When substitutional N on the S site in LaInGeS4 [P21] (Wyckoff position 2a (0.01, 0.26, 0.78)) is calculated with DFT-HSE06, the (1−/1+) level relative to the valence band maximum is 0.92 eV and the (1−/1+) level's depth below the conduction band minimum is 1.25 eV.